Simulation summary

Q: What does r2SCAN ΔSCF on r2SCAN+rVV10 geometries give for a surface Ru atom (bonded to 2 H and 9 Ru, and to 2 C of the adsorbate; 0.3 Å above the adsorbate-free surface's top heavy atom) beside intact adsorbed 3-hexyne on (0001) surface of ruthenium with every fcc hollow occupied by one hydrogen atom (adsorbate coverage of 0.99 per nm²) (remark: its lab check passed, but had no case like this; at best metastable, as a reacted form is lower; a bond of the surface opens)?
A: The Ru 3d5/2 core-level binding energy relative to E$_{F}$ (calibrated against one experimental peak) is 279.99 eV, the ΔBE(Ru 3d5/2) vs. the substrate peak is -0.01 eV, the Ru 3d5/2 CLS in the initial-state approximation, relative to the substrate peak is -0.06 eV and the Ru 3d5/2 final-state shift vs. the substrate line is 0.05 eV.